| compound | symmetry | method | B_0 [GPa] |
|---|---|---|---|
| SbO(PO₄) | P2₁2₁2₁ | DFT-r2SCAN | 81 |
| WBe₂ | Fd3̄m | DFT-r2SCAN | 230 |
| CaAs₃ | P1̄ | DFT-r2SCAN | 46 |
| Mn₃FeCo₄ | P4/mmm | DFT-r2SCAN | 205 |
| CuGeAsTe | Pmn2₁ | DFT-r2SCAN | 63 |
| ordered ZrGe₀.₁₂₅Si₀.₈₇₅ | P1̄ | DFT-r2SCAN | 147 |
| Sn₃GeO₅ | P2₁ | DFT-r2SCAN | 37 |
| RbBa₂Ta₃O₁₀ | P4/mmm | DFT-r2SCAN | 101 |
| AlGeTe | R3̄m | DFT-r2SCAN | 23 |
| NaCu₄O(PO₄)₂Cl | P2₁/c | r²SCAN+U | 105 |
| MgAlCrS₄ | Pnma | r²SCAN+rVV10 | 74 |
| HfZr2Se6 | P-3m1 | r²SCAN+rVV10 | 35 |